DFT results

cubic LaMg2Sr (space group Fm-3m, No. 225) by r²SCAN → permittivity at 633 nm (ε1) -5.6, permittivity at 633 nm (ε2) 13
tetragonal Fe3V2 (space group I4/mmm, No. 139) by r²SCAN → resistivity times mean free path along worst axis 10.6 ×10⁻¹⁶ Ω m², spin polarisation of current 0.0 %